surface reaction cyclo[C(CH2CH3)CH2CH2CH2CH2CH](ads) → cyclo[C(CH2CH3)CH2CH2CH2CHCH](ads) + H(ads) on Mo(110) by harmonic transition-state theory on RPBE//rev-vdW-DF2 (remark: the reactant is unbound in this method, so this means little) => log10 of the forward rate constant in s⁻¹ (200 °C) 11.0, log10 of the forward rate constant in s⁻¹ (300 °C) 11.4, log10 of the forward rate constant in s⁻¹ (400 °C) 11.6
scission of surface-bound Co(PF2)(PF3) into surface-bound Co(PF3) and PF2 on the Al/Co termination of CoAl(110) by harmonic transition-state theory on optB88-vdW//rev-vdW-DF2 (remark: the same calculation in rev-vdW-DF2 missed its lab check on barriers; an earlier saddle may be higher) => log10 of the forward rate constant in s⁻¹ (200 °C) 5.5, log10 of the forward rate constant in s⁻¹ (300 °C) 6.8, log10 of the forward rate constant in s⁻¹ (400 °C) 7.7, log10 of the backward rate constant in s⁻¹ (300 °C, per site at unit coverages) 7.1
C6H6(ad) → cyclo-CCHCHCHCHCH(ad) + H(ad) on rhodium (211) by harmonic transition-state theory on rev-vdW-DF2 (remark: this method missed its lab check on barriers) => log10 of the forward rate constant in s⁻¹ (200 °C) 5.6, log10 of the forward rate constant in s⁻¹ (300 °C) 7.0, log10 of the forward rate constant in s⁻¹ (400 °C) 8.0, log10 of the backward rate constant in s⁻¹ (300 °C, per site at unit coverages) 7.3, log10 of the reaction probability per collision from the gas (300 °C) 0.0
MoO2(NH2)Br2_ads → MoO2Br2_ads + NH2_ads on Mo2N(001) (β phase, Mo/N surface termination) by harmonic transition-state theory on rev-vdW-DF2 (remark: this method missed its lab check on barriers; further bonds break past the saddle) => log10 of the forward rate constant in s⁻¹ (200 °C) 7.0, log10 of the forward rate constant in s⁻¹ (300 °C) 8.0, log10 of the forward rate constant in s⁻¹ (400 °C) 8.7, log10 of the backward rate constant in s⁻¹ (300 °C, per site at unit coverages) 2.4
NH3_ads + I_ads → NH2_ads + HI_ads over MnP-type RhSi(011) with Si termination (cell axes b < a < c) by harmonic transition-state theory on optB88-vdW//rev-vdW-DF2 (remark: the same calculation in rev-vdW-DF2 missed its lab check on barriers) => log10 of the forward rate constant in s⁻¹ (200 °C, per site at unit coverages) 1.4, log10 of the forward rate constant in s⁻¹ (300 °C, per site at unit coverages) 3.6, log10 of the forward rate constant in s⁻¹ (400 °C, per site at unit coverages) 5.1, log10 of the backward rate constant in s⁻¹ (300 °C, per site at unit coverages) 11.5
reaction Ti(N(CH3)2)(NH2)(Cp)* → Ti(N(CH3)2)(Cp)* + NH2* on N/Ti-terminated TiN(100) by harmonic transition-state theory on RPBE//rev-vdW-DF2 => log10 of the forward rate constant in s⁻¹ (200 °C) -0.8, log10 of the forward rate constant in s⁻¹ (300 °C) 1.6, log10 of the forward rate constant in s⁻¹ (400 °C) 3.3, log10 of the backward rate constant in s⁻¹ (300 °C, per site at unit coverages) 7.6
reaction H2O* + I* → HI* + OH* on the Ir(111) surface by harmonic transition-state theory on RPBE//rev-vdW-DF2 => log10 of the forward rate constant in s⁻¹ (200 °C, per site at unit coverages) -8.8, log10 of the forward rate constant in s⁻¹ (300 °C, per site at unit coverages) -5.2, log10 of the forward rate constant in s⁻¹ (400 °C, per site at unit coverages) -2.7, log10 of the backward rate constant in s⁻¹ (300 °C, per site at unit coverages) 11.5
CHCCHCHCCHC* dissociation into CCHCHCCHC* and CH* on Ru(10-11) by harmonic transition-state theory on rev-vdW-DF2 (remark: this method missed its lab check on barriers; no saddle, as the path falls straight to the products) => log10 of the forward rate constant in s⁻¹ (200 °C) 10.4, log10 of the forward rate constant in s⁻¹ (300 °C) 10.8, log10 of the forward rate constant in s⁻¹ (400 °C) 11.1, log10 of the backward rate constant in s⁻¹ (300 °C, per site at unit coverages) -0.7
transfer of one Cl atom from SiClN(C(CH3)(NCH(CH3)2))(CH(CH3)2)* to the Si-terminated NiSi2(111) surface, leaving SiN(C(CH3)(NCH(CH3)2))(CH(CH3)2)* by harmonic transition-state theory on r2SCAN+rVV10//rev-vdW-DF2 (remark: the same calculation in rev-vdW-DF2 missed its lab check on barriers) => log10 of the forward rate constant in s⁻¹ (200 °C) 6.1, log10 of the forward rate constant in s⁻¹ (300 °C) 7.3, log10 of the forward rate constant in s⁻¹ (400 °C) 8.1, log10 of the backward rate constant in s⁻¹ (300 °C, per site at unit coverages) 4.4
reaction Cu(acac)2* → Cu(CH3C(O)CHC(CH2)O)(acac)* + H* on Al-terminated θ-CuAl2(001) precovered with 2.7 CH3CH(CH2)CH3 per nm², 1.83 nm² cell, acac: acetylacetonate by harmonic transition-state theory on optB88-vdW//rev-vdW-DF2 (remark: the same calculation in rev-vdW-DF2 missed its lab check on clean surfaces' barriers; the surface itself rearranges; it may split as it lands; the search may have missed a lower arrangement of the layer; may be too fast, as any rise to the separated fragments isn't counted) => log10 of the forward rate constant in s⁻¹ (200 °C) 2.7, log10 of the forward rate constant in s⁻¹ (300 °C) 4.3, log10 of the forward rate constant in s⁻¹ (400 °C) 5.5
P2(a) → 2 P(a) step on a RuAl(100) slab with Al termination by harmonic transition-state theory on rev-vdW-DF2 (remark: this method missed its lab check on barriers) => log10 of the forward rate constant in s⁻¹ (200 °C) 12.0, log10 of the forward rate constant in s⁻¹ (300 °C) 12.1, log10 of the forward rate constant in s⁻¹ (400 °C) 12.2, log10 of the backward rate constant in s⁻¹ (300 °C, per site at unit coverages) 2.0
AlClF* dissociation to AlF* + Cl* on the NiAl(110) surface exposing both Al and Ni by harmonic transition-state theory on RPBE//rev-vdW-DF2 (remark: the saddle has no imaginary mode on a rigid slab) => log10 of the forward rate constant in s⁻¹ (200 °C) 5.1, log10 of the forward rate constant in s⁻¹ (300 °C) 6.4, log10 of the forward rate constant in s⁻¹ (400 °C) 7.4, log10 of the backward rate constant in s⁻¹ (300 °C, per site at unit coverages) 12.0
the reaction Ta((CH3)3CN)(NH3)* → Ta((CH3)3CNH)(NH2)* on N-terminated ε-TaN(10-11) by harmonic transition-state theory on optB88-vdW//rev-vdW-DF2 (remark: the same calculation in rev-vdW-DF2 missed its lab check on barriers; a much lower path may exist) => log10 of the forward rate constant in s⁻¹ (200 °C) -0.5, log10 of the forward rate constant in s⁻¹ (300 °C) 1.8, log10 of the forward rate constant in s⁻¹ (400 °C) 3.4, log10 of the backward rate constant in s⁻¹ (300 °C) -2.3
the reaction Al(C2H5)F2* → Al(C2H5)F* + F* on Al/Ir-terminated IrAl(110) by harmonic transition-state theory on optB88-vdW//rev-vdW-DF2 (remark: the same calculation in rev-vdW-DF2 missed its lab check on barriers) => log10 of the forward rate constant in s⁻¹ (200 °C) 5.8, log10 of the forward rate constant in s⁻¹ (300 °C) 7.1, log10 of the forward rate constant in s⁻¹ (400 °C) 8.0, log10 of the backward rate constant in s⁻¹ (300 °C, per site at unit coverages) 12.3, log10 of the reaction probability per collision from the gas (300 °C) 0.0
the reaction MoCl4* + H* → MoCl3* + HCl* on Si-terminated hexagonal MoSi2(10-11) by harmonic transition-state theory on RPBE//rev-vdW-DF2 (remark: the surface itself rearranges; the saddle is only one stage's, and another may be higher; DFT didn't follow the whole path) => log10 of the forward rate constant in s⁻¹ (200 °C, per site at unit coverages) 1.2, log10 of the forward rate constant in s⁻¹ (300 °C, per site at unit coverages) 3.2, log10 of the forward rate constant in s⁻¹ (400 °C, per site at unit coverages) 4.6, log10 of the backward rate constant in s⁻¹ (300 °C, per site at unit coverages) 4.5
the reaction CH2CNCH2* → CH2N* + CH2C* on Al/Rh-terminated RhAl(110) by harmonic transition-state theory on r2SCAN+rVV10//rev-vdW-DF2 (remark: the same calculation in rev-vdW-DF2 missed its lab check on barriers) => log10 of the forward rate constant in s⁻¹ (200 °C) 2.1, log10 of the forward rate constant in s⁻¹ (300 °C) 4.1, log10 of the forward rate constant in s⁻¹ (400 °C) 5.6, log10 of the backward rate constant in s⁻¹ (300 °C, per site at unit coverages) 3.7
reaction HfNBr* + H* → HfN* + HBr* on Hf/N-terminated HfN(100) by harmonic transition-state theory on RPBE//rev-vdW-DF2 (remark: the program warned about an electronic state; freeing the products takes more than this barrier; only an estimate, as no saddle converged; a reactant or product has no intact minimum) => log10 of the forward rate constant in s⁻¹ (200 °C, per site at unit coverages) -18.1, log10 of the forward rate constant in s⁻¹ (300 °C, per site at unit coverages) -12.5, log10 of the forward rate constant in s⁻¹ (400 °C, per site at unit coverages) -8.6
splitting of surface-bound SiF3I into surface-bound SiF2I and one fluorine adatom on the silicon/titanium-terminated (131) face of C54 TiSi2 (a-axis shortest, c-axis longest) by harmonic transition-state theory on rev-vdW-DF2 (remark: this method missed its lab check on barriers; DFT didn't follow the whole path) => log10 of the forward rate constant in s⁻¹ (200 °C) 7.6, log10 of the forward rate constant in s⁻¹ (300 °C) 8.4, log10 of the forward rate constant in s⁻¹ (400 °C) 9.0, log10 of the backward rate constant in s⁻¹ (300 °C, per site at unit coverages) -8.7, log10 of the reaction probability per collision from the gas (300 °C) -0.7
the reaction Al(CH3)2ClF* → Al(CH3)2F* + Cl* on Al-terminated γ-TiAl(110) by harmonic transition-state theory on rev-vdW-DF2 (remark: this method missed its lab check on barriers) => log10 of the forward rate constant in s⁻¹ (200 °C) 7.3, log10 of the forward rate constant in s⁻¹ (300 °C) 8.2, log10 of the forward rate constant in s⁻¹ (400 °C) 8.8, log10 of the backward rate constant in s⁻¹ (300 °C, per site at unit coverages) 10.6
reaction AlCpCl* → Al(Cp)* + Cl* on Al-terminated Al3Ti(110) by harmonic transition-state theory on rev-vdW-DF2 (remark: this method missed its lab check on barriers) => log10 of the forward rate constant in s⁻¹ (200 °C) 9.3, log10 of the forward rate constant in s⁻¹ (300 °C) 9.9, log10 of the forward rate constant in s⁻¹ (400 °C) 10.3, log10 of the backward rate constant in s⁻¹ (300 °C, per site at unit coverages) 11.9
the reaction AlCl4* → AlCl3* + Cl* on Al-terminated Al3Ta(110) by harmonic transition-state theory on RPBE//rev-vdW-DF2 => log10 of the forward rate constant in s⁻¹ (200 °C) 12.2, log10 of the forward rate constant in s⁻¹ (300 °C) 12.2, log10 of the forward rate constant in s⁻¹ (400 °C) 12.3, log10 of the backward rate constant in s⁻¹ (300 °C, per site at unit coverages) 8.6
surface reaction SiI2CH3_ads → SiICH3_ads + I_ads on single-crystal Cu(111) by harmonic transition-state theory on RPBE//rev-vdW-DF2 (remark: the saddle is mainly another motion than the bond's breaking; further bonds break past the saddle) => log10 of the forward rate constant in s⁻¹ (200 °C) 8.3, log10 of the forward rate constant in s⁻¹ (300 °C) 9.4, log10 of the forward rate constant in s⁻¹ (400 °C) 9.9, log10 of the backward rate constant in s⁻¹ (300 °C, per site at unit coverages) 13.1
cyclo[CH(SiI2)CHCHCHCH]* → Cp(ads) + SiI2* on the Si-terminated (10-12) surface of NbSi2 by harmonic transition-state theory on r2SCAN+rVV10//rev-vdW-DF2 (remark: the same calculation in rev-vdW-DF2 missed its lab check on barriers; a bond is so stretched that an adsorbate may be little more than its pieces; further bonds break past the saddle) => log10 of the forward rate constant in s⁻¹ (200 °C) 0.5, log10 of the forward rate constant in s⁻¹ (300 °C) 2.9, log10 of the forward rate constant in s⁻¹ (400 °C) 4.5
CNH2* dissociation to CNH* + H* on Ni-terminated δ-Ni2Si(100) (cell axes ordered b < a < c) by harmonic transition-state theory on r2SCAN+rVV10//rev-vdW-DF2 (remark: the same calculation in rev-vdW-DF2 missed its lab check on barriers) => log10 of the forward rate constant in s⁻¹ (200 °C) 2.5, log10 of the forward rate constant in s⁻¹ (300 °C) 4.5, log10 of the forward rate constant in s⁻¹ (400 °C) 6.0, log10 of the backward rate constant in s⁻¹ (300 °C, per site at unit coverages) 0.8
reaction TiCl4* + Si* → TiCl3* + SiCl* on Si-terminated TiSi(210) (axes b < c < a) by harmonic transition-state theory on optB88-vdW//rev-vdW-DF2 (remark: the same calculation in rev-vdW-DF2 missed its lab check on barriers; a lower minimum lies just before the saddle) => log10 of the forward rate constant in s⁻¹ (200 °C, per site at unit coverages) 3.1, log10 of the forward rate constant in s⁻¹ (300 °C, per site at unit coverages) 4.7, log10 of the forward rate constant in s⁻¹ (400 °C, per site at unit coverages) 5.8
splitting of chemisorbed SiCl2I into adsorbed SiCl2 and an iodine adatom on Si-terminated CoSi2(111) by harmonic transition-state theory on rev-vdW-DF2 (remark: this method missed its lab check on barriers) => log10 of the forward rate constant in s⁻¹ (200 °C) 12.0, log10 of the forward rate constant in s⁻¹ (300 °C) 12.0, log10 of the forward rate constant in s⁻¹ (400 °C) 12.1, log10 of the backward rate constant in s⁻¹ (300 °C, per site at unit coverages) 8.3
the reaction W(C2H4)Cl4* → WCl4* + C2H4* on W(110) by harmonic transition-state theory on r2SCAN+rVV10//rev-vdW-DF2 (remark: the same calculation in rev-vdW-DF2 missed its lab check on barriers) => log10 of the forward rate constant in s⁻¹ (200 °C) 5.9, log10 of the forward rate constant in s⁻¹ (300 °C) 7.1, log10 of the forward rate constant in s⁻¹ (400 °C) 8.0, log10 of the backward rate constant in s⁻¹ (300 °C, per site at unit coverages) 2.8
CH3CCH* ⟶ CH2CCH* + H* at the Si-terminated (011) facet of IrSi (lattice constants b < a < c) by harmonic transition-state theory on r2SCAN+rVV10//rev-vdW-DF2 (remark: the same calculation in rev-vdW-DF2 missed its lab check on barriers) => log10 of the forward rate constant in s⁻¹ (200 °C) 3.1, log10 of the forward rate constant in s⁻¹ (300 °C) 4.8, log10 of the forward rate constant in s⁻¹ (400 °C) 6.0, log10 of the backward rate constant in s⁻¹ (300 °C, per site at unit coverages) 6.3, log10 of the reaction probability per collision from the gas (300 °C) 0.0
the reaction SiHBr* → SiBr* + H* on Si-terminated TaSi2(10-12) by harmonic transition-state theory on RPBE//rev-vdW-DF2 (remark: the surface itself rearranges) => log10 of the forward rate constant in s⁻¹ (200 °C) 13.0, log10 of the forward rate constant in s⁻¹ (300 °C) 13.0, log10 of the forward rate constant in s⁻¹ (400 °C) 13.1
ScCl3* → ScCl2* + Cl* on Sc-precovered Al/Sc-terminated Al3Sc(111) (10.3 Sc/nm²), surface cell area 1.16 nm² by harmonic transition-state theory on optB88-vdW//rev-vdW-DF2 (remark: the same calculation in rev-vdW-DF2 missed its lab check on clean surfaces' barriers; it may split as it lands; may be too fast, as any rise to the separated fragments isn't counted) => log10 of the forward rate constant in s⁻¹ (200 °C) 8.5, log10 of the forward rate constant in s⁻¹ (300 °C) 9.2, log10 of the forward rate constant in s⁻¹ (400 °C) 9.7
surface reaction CH2CHCH_ads → CHCHCH_ads + H_ads on single-crystal Ni(111) by harmonic transition-state theory on RPBE//rev-vdW-DF2 => log10 of the forward rate constant in s⁻¹ (200 °C) 8.9, log10 of the forward rate constant in s⁻¹ (300 °C) 9.6, log10 of the forward rate constant in s⁻¹ (400 °C) 10.2, log10 of the backward rate constant in s⁻¹ (300 °C, per site at unit coverages) 8.4
H* + RuCl4* → HCl* + RuCl3* on Ru/Si-terminated CsCl-type RuSi(110) by harmonic transition-state theory on r2SCAN+rVV10//rev-vdW-DF2 (remark: the same calculation in rev-vdW-DF2 missed its lab check on barriers; only an estimate, as no saddle converged) => log10 of the forward rate constant in s⁻¹ (200 °C, per site at unit coverages) 1.3, log10 of the forward rate constant in s⁻¹ (300 °C, per site at unit coverages) 3.5, log10 of the forward rate constant in s⁻¹ (400 °C, per site at unit coverages) 5.1, log10 of the backward rate constant in s⁻¹ (300 °C, per site at unit coverages) 9.7